We ran r²SCAN on ScNiAs (space group P6$_{3}$/mmc) and found that its shear modulus is 67 GPa and its modulus of elasticity is 170 GPa.